Calculations on the C interstitial next to the O interstitial in diamond cubic Si [Fd-3m] (defect charge +1, Cs point symmetry) with PBEsol at r2SCAN's lattice yield a mean distance from C to 3 Si neighbours (for the defect's C, 64-site cell, one k-point) of 1.802 Å and a mean distance from O to 2 Si neighbours (for the defect's O, 64-site cell, one k-point) of 1.773 Å.
With PBEsol at r2SCAN's lattice, we obtain for C on N's site next to C on N's site in Si2N2O [Cmc21] (charge 0, C1 symmetry) a mean distance from C to 3 Si neighbours (for one of the defect's two C) of 1.806 Å and a mean distance from C to 3 Si neighbours (for the other of the defect's two C) of 1.813 Å.